CoBe4Al in F-43m
functional: r2SCAN meta-GGA
compression modulus: 161 GPa

KIrTaO6 in Imm2
functional: r2SCAN+rVV10
volumetric mass density: 6.24 g/cm³
decomposition energy (negative if stable): 103 meV atom⁻¹
E_coh per atom: 5.66 eV atom⁻¹

YCrO2S in Imma
functional: r2SCAN meta-GGA
mean atomic volume: 13.8 Å3/atom

Sr4O2TeSe in P4mm
functional: HSE06 hybrid DFT
calculated E_g (direct): 3.05 eV